DFT results

When RbTl4Br5 [P3m1] is calculated with r²SCAN, the formation enthalpy is -1.12 eV/atom. When Na3MoCl6 [P-31c] is calculated with GGA-PBE, the formation enthalpy is -1.48 eV/atom. We ran r²SCAN on KCrI3 [Pnma] and found that its formation enthalpy is -1.01 eV/atom. When Mg7Pd [P21/m] is calculated with r²SCAN, the formation enthalpy is -0.16 eV/atom. We ran r²SCAN+rVV10 on BaSiF6 [R-3] and found that its formation enthalpy is -3.89 eV/atom. In experiments on BaSiF6 (R-3m), the formation enthalpy is -2894 kJ/mol (298 K). When RbGaO2 [Cmce] is calculated with r²SCAN, the formation enthalpy is -1.99 eV/atom. We ran r²SCAN on Sc2PtC [P63/mmc] and found that its formation enthalpy is -0.82 eV/atom. We ran r²SCAN on MoB2O6 [P2] and found that its formation enthalpy is -2.29 eV/atom.